Relaxed structures from a DFT study of Co(tmeda) adsorbed on Co/Si-terminated CoSi2(110)

They can include metastable forms and reference structures, such as a clean host or a free molecule. Learned potentials proposed many of the starting structures, and made any amorphous part.

A slab (C6Co31H16N2Si60), relaxed in rev-vdW-DF2 with the first 54 atoms held:
115
Lattice="11.3475 0 0 -3.7825 10.6985 0 0 0 27.5" pbc="T T F"
Co 0 0 6
Si 6.935 0.446 6
Si 9.456 1.337 6
Co 5.043 1.783 6
Si 0.63 2.229 6
Si 3.152 3.12 6
Co -1.261 3.566 6
Si 5.674 4.012 6
Si 8.195 4.904 6
Co 3.783 5.349 6
Si -0.63 5.795 6
Si 1.891 6.687 6
Co -2.522 7.132 6
Si 4.413 7.578 6
Si 6.935 8.47 6
Co 2.522 8.915 6
Si -1.891 9.361 6
Si 0.63 10.253 6
Si 1.261 0.446 7.891
Co 8.195 0.892 7.891
Si 3.783 1.337 7.891
Si 6.304 2.229 7.891
Co 1.891 2.675 7.891
Si 8.826 3.12 7.891
Si 0 4.012 7.891
Co 6.935 4.458 7.891
Si 2.522 4.904 7.891
Si 5.043 5.795 7.891
Co 0.63 6.241 7.891
Si 7.565 6.687 7.891
Si -1.261 7.578 7.891
Co 5.674 8.024 7.891
Si 1.261 8.47 7.891
Si 3.782 9.361 7.891
Co -0.63 9.807 7.891
Si 6.304 10.253 7.891
Co 0 0 9.783
Si 6.935 0.446 9.783
Si 9.456 1.337 9.783
Co 5.043 1.783 9.783
Si 0.63 2.229 9.783
Si 3.152 3.12 9.783
Co -1.261 3.566 9.783
Si 5.674 4.012 9.783
Si 8.195 4.904 9.783
Co 3.783 5.349 9.783
Si -0.63 5.795 9.783
Si 1.891 6.687 9.783
Co -2.522 7.132 9.783
Si 4.413 7.578 9.783
Si 6.935 8.47 9.783
Co 2.522 8.915 9.783
Si -1.891 9.361 9.783
Si 0.63 10.253 9.783
Co 8.183 0.879 11.591
Co 6.933 4.457 11.611
Si -1.307 7.567 11.616
Co 5.646 8.039 11.601
Si 1.268 0.433 11.687
Si 3.803 1.325 11.704
Si 6.293 2.237 11.692
Co 1.903 2.672 11.676
Si 8.821 3.107 11.682
Si 0.003 4.021 11.678
Si 2.531 4.917 11.703
Si 5.037 5.787 11.688
Co 0.644 6.329 11.747
Si 7.532 6.688 11.664
Si 1.379 8.515 11.745
Co -0.566 9.74 11.743
Si 6.305 10.264 11.688
Si 3.754 9.363 11.762
Si 7.018 0.523 13.509
Si 0.579 2.214 13.504
Si 3.205 3.14 13.524
Co 10.063 3.538 13.54
Si -0.758 5.711 13.457
Co 8.803 7.138 13.483
Si 4.498 7.581 13.515
Si 6.872 8.448 13.546
Si -1.995 9.374 13.51
Co 11.32 0.005 13.559
Si 9.383 1.308 13.569
Co 5.059 1.789 13.583
Si 5.733 4.031 13.555
Si 8.126 4.885 13.561
Co 3.803 5.357 13.582
Si 1.997 6.711 13.574
Si 0.658 10.305 13.599
Co -0.036 7.963 13.797
Co 2.559 8.977 13.793
H -2.396 7.395 15.904
H 5.023 9.57 15.882
N -0.295 7.697 16.051
N 2.933 9.28 16.099
H -0.86 5.659 16.16
H 0.895 5.913 16.165
H 4.532 7.883 16.196
H -1.903 9.084 16.218
H 5.538 0.365 16.281
H 7.289 0.607 16.258
H 2.274 7.325 16.388
C 4.33 8.932 16.446
H 0.386 9.638 16.392
C -0.059 6.312 16.532
C -1.683 8.033 16.451
C 2.71 10.645 16.625
C 2.07 8.315 16.818
C 0.576 8.639 16.805
H -1.808 7.866 17.539
H 4.493 9.079 17.533
H -0.071 6.292 17.639
H 2.737 10.631 17.732
H 2.408 8.282 17.875
H 0.216 8.647 17.853
